{"compound": "AlB2P3", "space_group": "#36", "system": "Hg substituting for Al, substitution level 1/12", "method": "GGA-PBE", "substitution energy [eV]": 2.5}
{"compound": "TiSb2 (titanium antimonide)", "space_group": "#140", "system": "Mo substituting for Ti, substitution level 1/8", "method": "r²SCAN", "substitution energy [eV]": 1.6}
{"compound": "SnGeSeTe", "space_group": "#160", "system": "Br substituting for Te, substitution level 1/7", "method": "GGA-PBE", "remark": "doubtful", "substitution energy [eV]": -0.2}
{"compound": "Zn3Al2S6 (zinc aluminum sulfide)", "space_group": "#146", "system": "In substituting for Zn, substitution level 1/9", "method": "SevenNet-l3i5 (machine-learned potential)", "substitution energy [eV]": 0.9}
{"compound": "KAuC2N2", "space_group": "R-3", "system": "Ba substituting for K (site 1 of 2), 1 in 6", "method": "MACE-MPA-0 (machine-learned potential)", "substitution energy [eV]": -2.1}
{"compound": "YInGa2N4", "space_group": "I-4", "system": "Hf substituting for Y, 1 in 4", "method": "SevenNet-l3i5+D3(BJ) (machine-learned potential)", "substitution energy [eV]": -0.2}
{"compound": "HfGe2SiO8", "space_group": "#47", "system": "Ga substituting for Ge (site 1 of 2), substitution level 1/6", "method": "GGA-PBE", "substitution energy [eV]": 0.7}
{"compound": "PdSe2", "space_group": "Pbca", "system": "As substituting for Se, 1 in 16", "method": "r²SCAN", "remark": "doubtful: it includes the strain energy of another functional's geometry", "substitution energy [eV]": -0.3}